Calculated properties

HISS run on a Ga vacancy near the interface of HfO2 on GaAs(110), 5.0 Å into the GaAs from interface 2, the lower (110) face of GaAs against HfO2, at a site bonded to 4 As (remark: one site in one model; a metastable level in HSE06; the defect moves or rebonds away from this site; a broken-symmetry spin state; the same calculation in HSE06 missed its lab check) finished: Fermi level position above the GaAs VBM where the stable charge state changes between 0 and -1 = 0.18 eV